[HSE] Ag3 Te1(100) [I4/mmm], 10.7 Å thick film (remark: doubtful: it includes the strain energy of another functional's geometry): γ_surf = 0.46 J/m2
[GGA-PBEsol] Cl1 F2 K1(112̄0) [R3̄m], 6.5 Å thick film: γ_surf = 0.16 J/m2
[PET-OMAD-S (machine-learned potential)] Al1 Ge1 P1 Sr2(010) [P2₁/m], 16.9 Å thick film: γ_surf = 0.84 J/m2
[GGA-PBEsol] O1 Sc3(101̄0) [R3̄c], 6.4 Å thick film: γ_surf = 1.34 J/m2